| Crystal | System | Theory | Remark | ε(+1/0) − E_VBM, a-ZrO₂ [eV] |
|---|---|---|---|---|
| oxygen vacancy near the a-ZrO₂/a-Al₂O₃ interface | 0.9 Å into the amorphous Al2O3 from interface 1 | HISS | one site in one model; a metastable level in HSE06; includes a wider rearrangement of the stack; the same calculation in HSE06 missed its lab check | 4.31 |